formula  system  method  remark  result
Ir(acac)(CO)<sub>2</sub>(a) → Ir(CO)<sub>2</sub>(a) + acac(a) on O-covered Ir(211), 7.7 O per nm²  1.82 nm² cell, acac: acetylacetonate  optB88-vdW//rev-vdW-DF2  the same calculation in rev-vdW-DF2 missed its lab check on clean surfaces' barriers; an adsorbed state may be short-lived; it may split as it lands  activation energy (E<sub>a</sub>) relative to the adsorbed reactant state 0.71 eV
H<sub>2</sub>O<sub>2</sub>* dissociation to 2 OH* on Rh(111) pre-covered with 6.0 Cl atoms/nm²  1.01 nm² cell  RPBE//rev-vdW-DF2  an adsorbed state may be short-lived; the saddle has no imaginary mode on a rigid slab; the saddle is mainly another motion than the bond's breaking  activation energy (E<sub>a</sub>) relative to the adsorbed reactant state 0.15 eV
Mo((CH<sub>3</sub>)<sub>3</sub>CN)2(N(CH<sub>3</sub>)<sub>2</sub>)2* → Mo((CH<sub>3</sub>)<sub>3</sub>CN)(N(CH<sub>3</sub>)<sub>2</sub>)2* + (CH<sub>3</sub>)<sub>3</sub>CN* on Mo(321) with 5.4 CO/nm² preadsorbed  1.67 nm² cell  RPBE//rev-vdW-DF2  the barrier may be far too high, as the path may not begin at the reactant's lowest pose; the layer rearranges into a higher form than its reference, and a lower one may exist; the reactant is unbound in this method, so this means little  activation energy (E<sub>a</sub>) relative to the adsorbed reactant state 0.94 eV
reaction Ru(chd)* → Ru(cyclo[CH2CHCHCHCHCH])* + H* on Ru(10-15) precovered with 13.3 O per nm²  1.35 nm² cell, chd: 1,3-cyclohexadiene  optB88-vdW//rev-vdW-DF2  the same calculation in rev-vdW-DF2 missed its lab check on clean surfaces' barriers; the layer rearranges into a higher form than its reference, and a lower one may exist; the barrier may be too high, as the path starts above the reactants' lowest state; the search may have missed a lower arrangement of the layer; the barrier may be too low, as DFT didn't follow the whole path  activation energy (E<sub>a</sub>) relative to the adsorbed reactant state 0.91 eV; reverse activation energy relative to the separately adsorbed products 0.14 eV